Calculated properties

With HSE06, we obtain for Si on Ga's site next to Si on Ga's site in zinc-blende GaP in F-43m (charge +1, spin 1/2, about C2v symmetry) a net spin on all the Ga atoms of 0.23 electrons, a net spin on all the P atoms of 0.43 electrons and a net spin on all the Si atoms of 0.34 electrons.